Computed values

DFT-r2SCAN run on orthorhombic intermetallic MoRuNi2 (space group Pmm2) finished: calculated bandgap energy = 0.00 eV
DFT-PBEsol run on cubic Ag3PS4 (space group P-43m), ε_biax = +1% in the (111) plane finished: E_strain = 1.072 meV per atom, mean in-plane stress (negative in compression) = 0.826 GPa
PET-OMAD-S (machine-learned potential) run on hexagonal magnesium copper phosphide MgCuP (space group P-62m) (remark: without LO-TO splitting) finished: highest phonon wavenumber at q = 0 (without LO–TO splitting) = 359 1/cm
SevenNet-l3i5 (machine-learned potential) run on tetragonal BeZnGe2Bi4 (space group I-4) finished: bulk elastic modulus = 39 GPa
r2SCAN+D3(BJ) run on enargite-type Cu3PS4, ε_biax = -1.5% in the (010) plane finished: ε(0) = 9.8
DFT-HSE06 run on rhombohedral strontium lutetium oxide Sr3Lu4O9 (space group R3) finished: calculated bandgap energy = 4.99 eV
DFT-r2SCAN run on IrPt3 (space group Pmmm) finished: electrical resistivity at 300 K = 16.9 μΩ-cm
HSE06+D3(BJ) run on trigonal Sn2ZrS5Se (space group P3m1) finished: heat of formation = -1.00 eV per atom